DFT results

According to r2SCAN+rVV10, germanium-site copper (site 2 of 2) in Co2GeSi (space group No. 146) (1 in 8) (remark: doubtful: it includes the strain energy of another functional's geometry) has an energy of substitution of 0.21 eV.